| Crystal | Symmetry | Method | Result |
|---|---|---|---|
| C₈H₈BiCl₃N₄ | P1̄ | r²SCAN+rVV10 | elastic constant C45 0.8 GPa; elastic constant C46 -2.6 GPa; elastic constant C56 -1.7 GPa |
| VCo₅Ga₄ intermetallic | P4/mmm | r2SCAN | elastic constant C11 263 GPa; elastic constant C12 141 GPa; elastic constant C13 152 GPa; elastic constant C33 250 GPa; elastic constant C44 122 GPa; elastic constant C66 123 GPa |
| VSbO₂F₆ | P1̄ | r²SCAN+rVV10 | elastic constant C24 6.7 GPa; elastic constant C25 3.8 GPa; elastic constant C26 -7.9 GPa; elastic constant C34 1.7 GPa; elastic constant C35 -7.6 GPa; elastic constant C36 -0.8 GPa |
| RhP₃O₉ | P1̄ | r2SCAN | elastic constant C24 -6.1 GPa; elastic constant C25 -13.8 GPa; elastic constant C26 1.8 GPa; elastic constant C34 7.5 GPa; elastic constant C35 -15.7 GPa; elastic constant C36 -7.6 GPa |
| α-Y2Si2O7 | P-1 | r2SCAN | elastic constant C44 32.7 GPa; elastic constant C55 59.0 GPa; elastic constant C66 56.9 GPa; elastic constant C14 0.3 GPa; elastic constant C15 20.7 GPa; elastic constant C16 8.2 GPa |
| Y₄PdTe₂Se | P2/m | r²SCAN+rVV10 | elastic constant C44 48.2 GPa; elastic constant C55 42.6 GPa; elastic constant C66 35.4 GPa; elastic constant C15 -15.2 GPa; elastic constant C25 21.2 GPa; elastic constant C35 -0.9 GPa |
| thulium platinum phosphide TmPtP | P6̄m2 | r2SCAN | elastic constant C11 257 GPa; elastic constant C12 178 GPa; elastic constant C13 83.9 GPa; elastic constant C33 165 GPa; elastic constant C44 54.7 GPa |
| rubidium tin telluride Rb₂SnTe₅ | I4/mcm | r²SCAN+rVV10 | elastic constant C11 30.4 GPa; elastic constant C12 13.1 GPa; elastic constant C13 10.9 GPa; elastic constant C33 54.7 GPa; elastic constant C44 11.7 GPa; elastic constant C66 11.5 GPa |